crystal; symmetry; theory; result
B10CaO19Pu2; C2; r²SCAN+U; "Pu-projected spin moment magnitude from a calculation with spin-orbit coupling 4.18 Bohr magnetons; total spin moment (SOC included) 9.69 μB per formula unit"
NaLaCo4P4; P4/mmm; DFT (r2SCAN); "interband ε2 at 3 eV 7.8; interband ε2 at 5 eV 8.1"
potassium americium fluoride K2AmF6; Immm; DFT (r2SCAN); enthalpy of formation -3.42 eV atom⁻¹
lanthanum copper germanide La2CuGe; P21/m; DFT (r2SCAN); elastic modulus c46 -3.5 GPa